Simulation summary

Formula	Symmetry	Case	Functional	Remark	Result
CH<sub>3</sub>N(C)CH<sub>2</sub>CN(CH<sub>3</sub>)CH<sub>3</sub>(ads) on Ni(111)	-	-	rev-vdW-DF2	-	minimum bond length from adsorbed-species carbon to surface nickel 1.86 Å; minimum bond length from adsorbed-species nitrogen to surface nickel 2.01 Å; d<sub>max</sub>(C-N) within the adsorbate 1.48 Å; intra-adsorbate C–C bond length 1.54 Å
ytterbium substituting for aluminum at the 180-degree domain wall on (11-20) in wurtzite AlN	-	inversion boundary with armchair structure, defects carrying charge 0, one in each 107 Å² of the wall plane	PBEsol on r²SCAN+rVV10 geometries	not checked against measurements	defect–domain-wall binding energy (positive = attractive) 0.022 eV; magnitude of the energy change of the defect from one domain to the other 0.000 eV
bond cleavage in adsorbed CH<sub>3</sub>CH yielding CH<sub>2</sub>CH* + H* on the Mo/Si termination of tetragonal MoSi<sub>2</sub>(110)	-	-	rev-vdW-DF2	-	C-H bond length in the transition state (breaking bond) 1.72 Å; ν‡ (magnitude of the imaginary frequency, fixed slab) 747 cm⁻¹; q<sub>Bader</sub>(ads) at the TS -1.07 e; zero-point energy contribution to the forward activation barrier -0.09 eV
Hf(OtBu)4 adsorbed on bare TiN(100)	-	intact molecule, surface coverage 0.56 nm^-2	rev-vdW-DF2	-	min. d(Hf–N), adsorbate Hf to surface N 2.01 Å
RuAl (ruthenium aluminide)	Pm-3m	freestanding 1.94 nm (100) film, 13 atomic planes thick, aluminum outermost on each side	RPBE on rescaled r²SCAN geometries	this method missed its lab check on elements' work functions	workfunction ϕ 3.13 eV
beta-Ga2O3	C2/m	interstitial Ga, net spin 0 μB at charge +3 and 1 μB at charge +2	HISS	one charge is never the lowest (negative U); the host also self-traps holes; from an extrapolated curve; such barriers missed their lab check, and real ones can be far lower	Marcus hole-capture barrier, q = +2 1.07 eV
otherwise H-covered Si(001)-2×1 with unrebonded SB steps	-	reaction Si2H6(g) → SiH3* + SiH3* (dissociative adsorption) at two neighbouring atoms of a step's edge (bare Si and bare Si), 4.73 nm² cell	transition-state theory on HSE06-D3(BJ)//r²SCAN+rVV10	r2SCAN+rVV10 missed its lab check on barriers; a spin crossing wasn't calculated; its electronic state is in doubt	log10 r (r in s⁻¹ per free site), from the gas phase at 1 Torr and 400 °C 0.5; log10 r (r in s⁻¹ per free site), from the gas phase at 1 Torr and 600 °C 0.8; log10 r (r in s⁻¹ per free site), from the gas phase at 1 Torr and 800 °C 1.1; log10 r (r in s⁻¹ per free site), from the gas phase at 1 Torr and 1000 °C 1.3; lg(k/s⁻¹), adsorbed state → TS, at 400 °C 6.7; lg(k/s⁻¹), adsorbed state → TS, at 600 °C 7.8
reaction of InF<sub>3</sub> with Si<sub>2</sub>H<sub>6</sub> to form In(SiH<sub>3</sub>)F<sub>2</sub> and SiH<sub>3</sub>F in the gas phase	-	-	transition-state theory with Eckart tunneling on PW6B95-D3(BJ)//ωB97X-D3(BJ)	not checked against measurements	log10(k<sub>∞</sub>/cm³ molecule⁻¹ s⁻¹) at 100 °C -15.4; log10(k<sub>∞</sub>/cm³ molecule⁻¹ s⁻¹) at 200 °C -15.2; log10(k<sub>∞</sub>/cm³ molecule⁻¹ s⁻¹) at 300 °C -15.0; log10(k<sub>∞</sub>/cm³ molecule⁻¹ s⁻¹) at 400 °C -14.9
the reaction CH2CC* → CHCC* + H* on Si-terminated CoSi2(111)	-	-	RPBE//rev-vdW-DF2	-	activation energy from the adsorbed reactant 1.19 eV
clean hexagonal La<sub>2</sub>O<sub>3</sub>(0001)	-	C atom (in C6H18HfN3; bonded to 3 H and N; one of 6 alike) of the adsorbed product of the step Hf(NMe2)4 → Hf(NMe2)3* + NMe2*, at a coverage of 0.83/nm²	PBEsol ΔSCF on r²SCAN+rVV10 geometries	not checked against measurements; the product may have lower forms; a little less sure, as it converged slowly	C 1s binding energy shift relative to C bonded to 3 H and one N in gas-phase TDMAH -1.38 eV
bare Ru(0001)	-	reaction C2H3O2* + H2O → AcOH + OH* at a full inhibitor layer of acetic acid (bound by AcOH → C2H3O2* + ½ H2; 7.6 per nm²), 1.57 nm² cell	r²SCAN+rVV10	-	Bader charge of the reacting H atom at the transition state 0.66 e
Si at the Σ5 (210)[001] symmetric tilt grain boundary in fcc Ir	-	substituting for Ir, 1.21 solute atoms per nm²	PBEsol + Landauer transport	the same calculation in r2SCAN missed its lab check on pure metals' clean boundaries; may not be converged	increase in resistance-area product over the clean boundary 0.107 fΩ m²; specific resistance 0.555 fΩ m²; R̄ 53.4 %; conductance per area from the Landauer formula 0.9622 ×10¹⁵ S/m²
CsRu<sub>2</sub>As<sub>2</sub>	I4/mmm	r2SCAN lattice parameters and atomic positions	DFT (r2SCAN)	-	specific Sharvin conductance, (001) plane 0.131 ×10¹⁵ S/m²; specific Sharvin conductance, (100) plane 0.403 ×10¹⁵ S/m²; specific Sharvin conductance, (110) plane 0.410 ×10¹⁵ S/m²; specific Sharvin conductance, (101) plane 0.396 ×10¹⁵ S/m²; specific Sharvin conductance, (111) plane 0.408 ×10¹⁵ S/m²
amorphous InGaZnO<sub>4</sub> quenched at 270 K/ps	-	Ga atom (bonded to 5 O; 2.60 Å from the defect) at interstitial H (charge +1; as a hydroxyl; nearest metals Ga at 2.3 Å, Zn at 2.5 Å, Zn at 2.6 Å, Ga at 2.6 Å and Zn at 2.8 Å)	HSE06 on r²SCAN geometries	such values missed their lab check; a learned potential made the glass; includes a lasting rearrangement of the glass	⁷¹Ga quadrupole coupling C_Q (eQV_zz/h) 13.6 MHz
shorted PbTiO<sub>3</sub>-based FeCAP (P4mm phase, (001) orientation) with Pt(001) electrodes	-	16 cation planes thick, ending in TiO2 below and PbO above, fcc Pt strained to fit the film, abrupt single-domain model, polarized away from the top interface, planes counted from the interface that the polarization points away from	r²SCAN+rVV10	not checked against measurements	mean net Bader charge on the cations of cation layer 13 1.43 e; mean net Bader charge on the cations of cation layer 14 2.30 e; mean net Bader charge on the cations of cation layer 15 1.44 e; mean net Bader charge on the cations of cation layer 16 2.12 e
amorphous Si3N4 with 4.3 NH2 and 4.3 NH per nm²	-	reaction N-H* + MoCl5 → N-MoCl4* + HCl at a full inhibitor layer of butylamine (bound by BuNH2 → C4H11N*; 1.7 per nm²), 1.16 nm² cell	r²SCAN+rVV10	not checked against measurements; its edge-sharing tetrahedra may be unusually reactive; one patch of a glass that a learned potential made; the slab has a lower form	E(adsorbed products) − E(separated reactants) -1.90 eV